Calculated properties

[r2SCAN+rVV10] amorphous Ta2O5-SiO2-ZrO2 (molar ratio 37:34.2:28.8) (remark: a learned potential made the glass): specific mass = 5.90 g/cm3
[r2SCAN meta-GGA] amorphous SiO2-Ta2O5-Sc2O3 (molar ratio 71.8:18.6:9.6) (remark: a learned potential made the glass): ΔEf = -3.012 eV per atom